{"formula": "CAsOF7", "sg": "Cm, No. 8", "xc": "BSE on r2SCAN", "X-ray linear dichroism (XLD) at the carbon K edge [Mb]": 29.30, "E_CBM − E_peak for the first C K-edge XANES peak (BSE) [eV]": 7.8}